Simulation summary

* Sr2Zn2In2Cd3Ga (C2): rev-vdW-DF2 (remark: doubtful: it includes the strain energy of another functional's geometry) formation energy -0.30 eV per atom
* HfAg2In (Fm-3m): LDA+SOC (remark: doubtful: it includes the strain energy of another functional's geometry) formation energy -0.10 eV per atom
* MnFeAgAl3 (I4/mmm): PET-OMat-S (machine-learned potential) formation energy -0.22 eV per atom
* Y3Ru2Au (P4/mmm): PET-OMAD-S (machine-learned potential) formation energy -0.49 eV per atom
* Na2HfF6 (sodium hexafluorohafnate) (P-31m): rMS-RPBEl formation energy -3.27 eV per atom
* Sc6Al2BO (Fm-3m): r2SCAN meta-GGA formation energy -1.06 eV per atom
* Hf2Zr2CN3 (P4mm): optB88-vdW formation energy -1.92 eV per atom
* Ba4P2S (Cmce): DFT (PBEsol) formation energy -1.19 eV per atom
* CdLuNO (Pmma): r2SCAN meta-GGA formation energy -1.66 eV per atom
* ReIn (P6/mmm): DFT (PBEsol) formation energy 0.43 eV per atom
* Ta5NbAs2P4 (P1): PET-MAD-S 1.6 (machine-learned potential) formation energy -0.90 eV per atom
* Ag2LiInBr2Cl4 (P1): vdW-DF-C09 formation energy -1.25 eV per atom